Computed values

* LiHg2TlTe4 (P1): PET-OMAD-S (machine-learned potential) shear modulus (VRH average) 10.42 GPa, Hill Young's modulus E$_{H}$ 27.95 GPa, highest zone-center phonon frequency of the computed cell 354.0 cm⁻¹, configurational energy (I$\bar{4}$2m ordering taken as zero) 1.277 meV atom⁻¹, Poisson's ratio (Voigt–Reuss–Hill average) 0.341, longitudinal sound speed in the polycrystalline material 2.508 km s⁻¹
* Ag2CdSiSSe3 (Cm): r²SCAN shear modulus (VRH average) 15.27 GPa, Hill Young's modulus E$_{H}$ 41.95 GPa, Poisson's ratio (Voigt–Reuss–Hill average) 0.374, longitudinal sound speed in the polycrystalline material 3.800 km s⁻¹, shear sound speed (polycrystalline) 1.707 km s⁻¹